Calculated properties

formula  symmetry  case  theory  result  experimental value
Ni2Ga  No. 62  spin polarization neglected  r2SCAN  density 9.11 g/cm³; cohesive energy 4.38 eV/atom; states at Fermi level 0.67 per eV per atom  -
scheelite-type lutetium orthovanadate  No. 88  -  r2SCAN  density 7.09 g/cm³; energy above competing phases 21 meV/atom; cohesive energy 6.62 eV/atom  LuVO4 (zircon type, I41/amd): density 6.23 g/cm³
Sc2Ni3B6  No. 65  -  PBE  formation energy -0.58 eV per atom  -
CrOF2  Cc  -  r2SCAN+U+rVV10  formation energy -2.44 eV per atom  -
Sc3RhPt2Sn3  No. 189  -  PBE  formation energy -0.99 eV per atom  -
C8H8S3  No. 1  -  r2SCAN+D4  density 1.44 g/cm³; energy above competing phases 156 meV/atom  -
Eu2HClF2  No. 31  -  r2SCAN  net magnetic moment 2.33 μB per atom  -
CsTmS2  R-3m  -  r2SCAN+rVV10  energy given off on taking up O2 5.94 eV per molecule; mass that the first step takes up as O2 4.4 %  -
TiSnO3  R-3  -  r2SCAN  volume 16.2 Å³ per atom  -
CrBr2 (chromium dibromide)  No. 12  double counting: following, kelvin: 600  PBEsol+DMFT at 600 K, paramagnetic  gap of the paramagnet by DMFT 1.6 eV; paramagnet's largest lasting local moment along one axis by DMFT 4.0 μB; largest instantaneous local moment along one axis by DMFT 4.06 μB  -
BaYFe2O5  No. 51  -  r2SCAN+U  density 5.91 g/cm³; energy above competing phases 17 meV/atom  -
LiNiO2 (lithium nickelate)  No. 15  -  r2SCAN+U  density 4.86 g/cm³; energy above competing phases 16 meV/atom  LiNiO2 (layered, R-3m): density 4.7 g/cm³
YBeB4  No. 65  -  r2SCAN  volume 9.4 Å³ per atom  -
FeCoIr  No. 107  -  PBE  volume 12.5 Å³ per atom  -
ScNiSi  No. 62  -  PBE  bulk modulus 134 GPa  -
ZrSnS4  No. 10  -  r2SCAN+rVV10  formation energy -1.09 eV per atom  -